1. Mg₂Zn₂CdO₅ in Cm: DFT (PBEsol) electron effective mass m* 0.21 m₀
2. rock-salt AgBr (001) surface in Fm3̄m, 11.7 Å film: DFT (LDA) (remark: doubtful: it includes the strain energy of another functional's geometry) specific surface energy 0.32 J m⁻²
3. CoNiSi₄ in R3̄m, Ga substitutional on Co (GaCo), 1 in 4: WC electronic density of states near the Fermi level (within about 0.4 eV) 0.272 states/eV per atom
4. CaCl₂, slab model of the (001) surface, about 10 Å thick, with Ba for the outermost Ca: HSE06@PBE theoretical energy gap 5.33 eV